DFT results

Within HSE, As substituting for Si in hafnium(IV) silicate (I4_1/amd, #141) (remark: this charge state isn't settled) is found to have a d_NN(As–O) at q = +1 of 1.66 Å, a displacement of As from the lattice site in charge state +1 of 0.00 Å, a d_NN(As–O) at q = -1 of 1.81 Å, a displacement of As from the lattice site in charge state -1 of 0.42 Å, a d_NN(As–O) at q = -3 of 1.87 Å and a displacement of As from the lattice site in charge state -3 of 0.89 Å.

Within r²SCAN, an O atom (of a hydroxyl; neighbours Ga at 1.88 Å (which has 4 O), In at 2.15 Å (5 O); H at 0.966 Å; 0.97 Å from the defect) at interstitial H (charge +1; as a hydroxyl; nearest metals Ga at 2.4 Å, In at 2.6 Å, Zn at 3.2 Å, Zn at 3.4 Å and Ga at 3.8 Å) in low-density amorphous InGaZnO4 (5.24 g/cm³) (remark: such values missed their lab check; a learned potential made the glass; the structure isn't a minimum in HSE06; the sign means little, as η is near 1) is found to have a ¹⁷O quadrupolar coupling constant C_Q of 7.49 MHz and a quadrupolar asymmetry of 0.90.

The reaction MoOCl4 → MoOCl3* + Cl* at a full inhibitor layer of bis(dimethylamino)dimethylsilane (bound by SiMe2(NMe2)2 → SiC6H17N2* + ½ H2; 2.0 per nm²), less one molecule per cell, on clean Mo(110) (A = 1.54 nm², P = 10 Pa) was studied in transition-state theory on optB88-vdW//r2SCAN+rVV10 (remark: not checked against measurements; with estimated vibrations), where its log10 of the rate constant from the adsorbed state in s⁻¹ at 400 °C equals 12.4.

Ge-doped GaN (P63mc, 1.39% of Ga sites substituted, 6.1×10²⁰ cm⁻³) (without spin-orbit coupling, periodic arrangement of neutral dopant atoms, undoped bulk r2SCAN cell dimensions) was studied in r²SCAN (remark: the same calculation in HSE06 missed its lab check), where its theoretical band-gap change ΔE_g for jellium electron doping of the pure host to the same carrier concentration equals -0.012 eV, its optical bandgap increase of the undoped host with as many excess electrons in a homogeneous neutralizing background equals 1.079 eV, its Drude effective mass of the pure host with as many conduction electrons on a homogeneous positive background equals 0.370 m₀ and its unscreened ħω_p (undoped host, same electron count, jellium background) equals 1.51 eV.

the dissociation of adsorbed HCOOH into adsorbed HCOO and H on Ru(10-11) was studied in RPBE//rev-vdW-DF2, where its activation energy from the adsorbed reactant equals 0.07 eV and its E_a,app (from the gas-phase reactant) equals 0.07 eV.

Ti/Rh(100) interface with fcc Rh and a thin melt-quenched Ti layer (layer areal density 26 atoms/nm², average of 2 samples, 116 Å² in-plane cell) was studied in PBEsol + Boltzmann transport (remark: the same calculation in r2SCAN missed its lab check; a learned potential made the layer; so thin a layer can crystallize, which makes the result depend on the cell; the samples are probably one ordered structure), where its 1 - p (0 for a specular surface) equals 0.667 and its thickness-normalized surface resistivity contribution, Δρ·t per surface, thick film equals 4.47 μΩ cm nm.

Within r2SCAN+rVV10, WCl5 adsorbed on a full inhibitor layer of acetylacetone (enol) (bound by Hacac → C5H7O2* + ½ H2; 3.4 per nm²), less one molecule per cell, on bare TiN(100) (1.78 nm² cell) (remark: not checked against measurements) is found to have a non-dissociative adsorption energy (negative if bound) of -2.79 eV.

the gas-phase dissociative ionization e⁻ + Te(NMe2)(OH) → Te(NMe2) + OH⁺ + 2 e⁻ was studied in PBE0-D3(BJ)//ωB97X-D3(BJ) (remark: not checked against measurements), where its minimum energy thermochemically required for the reaction at 0 K equals 15.56 eV.

P in place of one Si atom in the top plane of the Si-terminated C54-TiSi2(111) surface (axes a < b < c) was studied in BEEF-vdW on rescaled rev-vdW-DF2 geometries (remark: the same calculation in rev-vdW-DF2 missed its lab check on pure metals; the clean surface is partly reconstructed), where its ΔE_sub (P from PH3(g) − 3/2 H2(g), Si to Si(s)) equals -0.80 eV and its energy of the impurity at this site relative to the same kind of site 4.4 Å deep (negative means more stable here) equals -0.37 eV.

Within RPBE//rev-vdW-DF2, CH2CHCH adsorbed on Si-terminated hexagonal MoSi2(10-11) (remark: the same calculation in rev-vdW-DF2 missed its lab check) is found to have a formation energy ΔE_f with respect to gaseous CH4 and H2 of 3.54 eV.

Within ωB97M-V/C-PCM//B3LYP-D4, aqueous Ge-Si scission with F⁻ as the etching species (Ge(SiH3)(OH)2-SiH3 cluster for SiGe) (1 further explicit water, etchant at 1 mol/L, associative path) (remark: this method missed its lab check; with so few waters the separated reactants lie too high, so the etchant seems too reactive) is found to have a Gibbs free energy of the reactant complex relative to the separated reactants at 25 °C of -6.6 kJ mol⁻¹, a Gibbs free energy of the first transition state (Ge-F bond formation) relative to the separated reactants at 25 °C of 10.2 kJ mol⁻¹, a free energy of intermediate 1 (adduct) at 25 °C with respect to the separated reactants of -3.7 kJ mol⁻¹, a Gibbs free energy of TS2 (Ge–Si bond cleavage) relative to the separated reactants at 25 °C of 75.9 kJ mol⁻¹, a second-intermediate free energy referenced to the free reactants (bond broken, entering group bonded to the centre, 25 °C) of 72.8 kJ mol⁻¹ and a free energy of the third activated complex (H transfer) relative to the sum of the individual reactant free energies at 25 °C of 79.6 kJ mol⁻¹.

Within one-shot HSE06 on r2SCAN+rVV10 orbitals and geometries, a freestanding Hf0.5Zr0.5O2 membrane with (101) faces and 8 cation layers, derived from the polar oIII polymorph (Pca2_1) (polar axis c, Hf and Zr in alternate planes, with 1 × (O²⁻ added on the positive face and O²⁻ taken off on the negative face) per 37 Å² cell) (remark: not checked against measurements; it may have no barrier to the lower form; only metastable; the k-mesh can miss a band edge) is found to have an E_ea relative to the bulk conduction-band edge (positively polarised face) of 2.56 eV and an electron affinity (EA) based on the bulk conduction band edge, on the face with negative polarisation charge of 0.13 eV.

Within ωB97M-V//ωB97X-D3(BJ), gaseous IrH2 (name: iridium dihydride) (remark: not checked against measurements; a ground state's spin is unsure) is found to have an EA_ad of 0.74 eV and a vertical photodetachment energy of the anion of 0.72 eV.

An O atom (bonded to 2 Si at 1.61 Å with an angle of 123°; 3.5 Å from the defect's centre; 0.4 Å into the amorphous SiO2 from the interface) at a Si dangling bond (backed by three Si, a centre of the Pb family) (charge +1; 2.6 Å into the Si from the interface) in a stack of structural model 2 of SiO2 on (110)-oriented Si was studied in r2SCAN ΔSCF on HSE06 geometries (remark: atoms' shifts narrowly missed their lab check; one small model of the interface), where its O 1s BE shift (reference: mean peak position inside the amorphous SiO2, defect absent) equals -0.65 eV.

Within GGA-PBEsol, Si on Al's site in CuAl (C2/m) (the 4i Al site whose nearest neighbor is Cu at 2.43 Å, cell with β = 125°) (remark: not checked against measurements) is found to have a formation energy relative to the most stable Si site in the extreme Cu-rich limit, where a native defect has zero formation energy of 0.13 eV, a formation energy relative to the most stable Si site in the extreme Al-rich limit, where a native defect has zero formation energy of 0.29 eV and a formation energy relative to the most stable Si site, at the midpoint of the chemical potential range of 0.13 eV.

The reaction Si-O + NH3 → Si-NH2 + H-O of one molecule with one Si-O bond in amorphous Si36F8O68 representing fluorosilicate glass (SiOF) with 7 at.% F (one bond selected for low TS and product energies, r = 1.63 Å, CN(attacked Si) = 4 O, CN(leaving O) = 2 Si, angle at the leaving atom 123°) was studied in transition-state theory on r2SCAN+rVV10 (remark: not checked against measurements; the glass is a bond-switching model; other bonds change too; no tunnelling or back reaction), where its log₁₀ k_eff (effective rate per bond in s⁻¹, equilibrium with 1 bar gas, 400 °C) equals 1.2 and its log₁₀ k_eff (effective rate per bond in s⁻¹, equilibrium with 1 bar gas, 900 °C) equals 2.7.